Calculated properties

Crystal & System & Theory & Remark & Result \\
\hline
Si3Ge (P-4m2) with Te on 3.12% of the Ge sites (3.8×10²⁰ cm⁻³) & ordered alloy, periodic array of neutral dopants, at the undoped r2SCAN lattice, no spin-orbit coupling & HSE06 on r²SCAN geometries & this method missed its lab check; the mass is rough, as the band is strongly mixed; the sampled k-points may miss some valleys & optical effective mass of electrons m*$_{opt}$ 0.440 m₀; unscreened plasma frequency 1.54 eV \\
one excess Ca atom in hydrogenated a-SiCN at 21 at.% H & E$_{F}$ = E$_{g}$/2 above the VBM & HSE06 on r²SCAN geometries & not checked against measurements; the glass is a bond-switching model; no lower charge was tried; the guest binds to a flaw of the glass in some cells & ground-state charge state 0.00 e \\